Crystal, Symmetry, System, Theory, Remark, Result
Sc2CoIn, P4/mmm, (001) slab, r2SCAN, "on the Sc side of (001), with the saddle 0.76 eV below the gas", r²SCAN barrier height Eb for dissociative chemisorption of gaseous H2O 0.00 eV
BiIrO4, P21/c, -, r²SCANh, -, atomic volume 12.7 Å^3/atom
Y6O, Pnma, -, r2SCAN, -, Wulff shape elongation 1; flatness of the Wulff construction 1.05; largest {hkl} Wulff area fraction 16 %; weighted surface energy γ̄ (Wulff shape) 1.041 J/m2; formation energy at a particle size of 5 nm -0.628 eV atom⁻¹; Wulff shape sphericity Ψ 0.96
LiTmTe2, P-3m1, point defect V_Te⁰, r²SCAN+rVV10, 4f moments left out, net moment change per monovacancy (ΔM_vac) 0.00 μB
Rh4Zn3Al, I4/mmm, -, r2SCAN, -, B0 201 GPa
BaSi4O9, P321, -, r2SCAN, -, volumetric mass density 3.98 g/cm^3; signed distance to the hull of all other phases (positive above) 30 meV per atom; cohesive energy (E_coh) 6.39 eV atom⁻¹
La3Ni4P4O2, I4/mmm, "(107) slab, no spin", r2SCAN, -, surface energy 1.12 J/m2
Sc3AlO6, R-3, -, an optimally tuned hybrid (PBE-based), -, computed lowest direct band gap minus fundamental band gap from the optimally tuned hybrid 0.04 eV; optimally tuned αSR 28.4 %; quadratic spread of the Wannier function used to tune the functional 1.03 Å²
Hf2Ge, I4/mcm, (110) slab, PBEsol, -, surface energy 2.56 J/m2
Ni5B2, C2/c, species: O2, r2SCAN, -, energy released on O2 uptake 7.60 eV per molecule; first-step gravimetric O2 capacity 2.5 %
Cs8Au8RuI15Br8, P1, -, r²SCAN+rVV10, the magnetic order is undecided, total magnetic moment per atom 0.10 μ_B/atom
Zn15V16SbO48, P1, -, r²SCAN+U, -, atomic volume 10.7 Å^3/atom